Relaxed structures from a DFT study of CH2CCH2 adsorbed on Al-terminated NiAl(100)

They can include metastable forms and reference structures, such as a clean host or a free molecule. Learned potentials proposed many of the starting structures, and made any amorphous part.

A slab (Al48C3H4Ni36), relaxed in rev-vdW-DF2 with the first 48 atoms held:
91
Lattice="10.3862 0 0 -3.9947 9.5872 0 0 0 25" pbc="T T F"
Al 1.997 0.4 6
Al 5.992 1.198 6
Al -0.399 1.997 6
Al 3.595 2.796 6
Al 7.59 3.595 6
Al 1.198 4.394 6
Al 5.193 5.193 6
Al -1.198 5.992 6
Al 2.796 6.791 6
Al 6.791 7.59 6
Al 0.399 8.389 6
Al 4.394 9.188 6
Ni 0 0 7.44
Ni 3.995 0.799 7.44
Ni 7.989 1.598 7.44
Ni 1.598 2.397 7.44
Ni 5.593 3.196 7.44
Ni -0.799 3.995 7.44
Ni 3.196 4.794 7.44
Ni 7.19 5.593 7.44
Ni 0.799 6.392 7.44
Ni 4.794 7.19 7.44
Ni -1.598 7.989 7.44
Ni 2.397 8.788 7.44
Al 1.997 0.4 8.881
Al 5.992 1.198 8.881
Al -0.399 1.997 8.881
Al 3.595 2.796 8.881
Al 7.59 3.595 8.881
Al 1.198 4.394 8.881
Al 5.193 5.193 8.881
Al -1.198 5.992 8.881
Al 2.796 6.791 8.881
Al 6.791 7.59 8.881
Al 0.399 8.389 8.881
Al 4.394 9.188 8.881
Ni 0 0 10.321
Ni 3.995 0.799 10.321
Ni 7.989 1.598 10.321
Ni 1.598 2.397 10.321
Ni 5.593 3.196 10.321
Ni -0.799 3.995 10.321
Ni 3.196 4.794 10.321
Ni 7.19 5.593 10.321
Ni 0.799 6.392 10.321
Ni 4.794 7.19 10.321
Ni -1.598 7.989 10.321
Ni 2.397 8.788 10.321
Al 2.817 6.781 11.746
Al 4.376 9.182 11.745
Al 2 0.421 11.795
Al 5.965 1.193 11.764
Al -0.397 2.023 11.766
Al 3.59 2.767 11.801
Al 7.594 3.603 11.768
Al 1.21 4.38 11.773
Al 5.191 5.181 11.775
Al -1.208 5.997 11.771
Al 6.815 7.6 11.765
Al 0.397 8.397 11.761
Ni 0.805 6.393 13.138
Ni 10.333 0.039 13.175
Ni 7.955 1.576 13.168
Ni 5.611 3.183 13.24
Ni 4.85 7.207 13.19
Ni 4.002 0.706 13.342
Ni -0.766 4.045 13.269
Ni 3.192 4.732 13.304
Ni 7.189 5.607 13.271
Ni -1.545 7.995 13.284
Ni 2.376 8.782 13.257
Ni 1.559 2.457 13.362
Al 2.872 6.789 14.505
Al 1.926 0.401 14.61
Al 6.013 1.198 14.622
Al -0.477 2.001 14.595
Al 3.624 2.737 14.637
Al 7.609 3.567 14.598
Al 5.206 5.199 14.613
Al 6.791 7.652 14.606
Al 4.385 9.187 14.602
Al 1.205 4.503 14.72
Al -1.277 5.987 14.677
Al 0.463 8.286 14.716
C -0.157 6.209 16.354
C 0.656 5.084 16.697
C 0.171 7.554 16.7
H -0.704 8.213 16.835
H 0.087 4.152 16.854
H 1.466 5.217 17.429
H 0.966 7.739 17.437

A slab (Al48C3H4Ni36), relaxed in rev-vdW-DF2 with the first 48 atoms held:
91
Lattice="10.3862 0 0 -3.9947 9.5872 0 0 0 25" pbc="T T F"
Al 1.997 0.4 6
Al 5.992 1.198 6
Al -0.399 1.997 6
Al 3.595 2.796 6
Al 7.59 3.595 6
Al 1.198 4.394 6
Al 5.193 5.193 6
Al -1.198 5.992 6
Al 2.796 6.791 6
Al 6.791 7.59 6
Al 0.399 8.389 6
Al 4.394 9.188 6
Ni 0 0 7.44
Ni 3.995 0.799 7.44
Ni 7.989 1.598 7.44
Ni 1.598 2.397 7.44
Ni 5.593 3.196 7.44
Ni -0.799 3.995 7.44
Ni 3.196 4.794 7.44
Ni 7.19 5.593 7.44
Ni 0.799 6.392 7.44
Ni 4.794 7.19 7.44
Ni -1.598 7.989 7.44
Ni 2.397 8.788 7.44
Al 1.997 0.4 8.881
Al 5.992 1.198 8.881
Al -0.399 1.997 8.881
Al 3.595 2.796 8.881
Al 7.59 3.595 8.881
Al 1.198 4.394 8.881
Al 5.193 5.193 8.881
Al -1.198 5.992 8.881
Al 2.796 6.791 8.881
Al 6.791 7.59 8.881
Al 0.399 8.389 8.881
Al 4.394 9.188 8.881
Ni 0 0 10.321
Ni 3.995 0.799 10.321
Ni 7.989 1.598 10.321
Ni 1.598 2.397 10.321
Ni 5.593 3.196 10.321
Ni -0.799 3.995 10.321
Ni 3.196 4.794 10.321
Ni 7.19 5.593 10.321
Ni 0.799 6.392 10.321
Ni 4.794 7.19 10.321
Ni -1.598 7.989 10.321
Ni 2.397 8.788 10.321
Al 6 1.202 11.722
Al -0.383 2.018 11.744
Al 1.984 0.394 11.752
Al 3.587 2.82 11.776
Al 7.553 3.601 11.761
Al 1.203 4.423 11.805
Al 5.173 5.174 11.787
Al -1.188 6.025 11.781
Al 2.8 6.747 11.8
Al 6.817 7.594 11.768
Al 0.411 8.356 11.774
Al 4.394 9.17 11.758
Ni 3.994 0.788 13.094
Ni 10.356 0.03 13.24
Ni 8.042 1.598 13.153
Ni 1.614 2.392 13.238
Ni -0.866 4.043 13.174
Ni 7.183 5.592 13.234
Ni 4.842 7.18 13.19
Ni 2.392 8.748 13.238
Ni 5.504 3.181 13.347
Ni -1.531 8.045 13.335
Ni 3.182 4.702 13.425
Ni 0.826 6.422 13.402
Al 6.081 1.18 14.442
Al 1.918 0.407 14.603
Al -0.438 2.058 14.569
Al 7.571 3.581 14.594
Al 1.121 4.346 14.646
Al 5.209 5.214 14.645
Al -1.222 6.005 14.625
Al 2.873 6.796 14.643
Al 6.802 7.596 14.596
Al 4.405 9.177 14.621
Al 0.437 8.508 14.734
Al 3.586 2.625 14.771
C 3.374 1.171 16.27
C 4.425 0.137 16.473
H 5.437 0.587 16.586
C 2.1 0.865 16.757
H 1.318 1.631 16.784
H 1.941 0.001 17.415
H 0.27 9.114 17.379
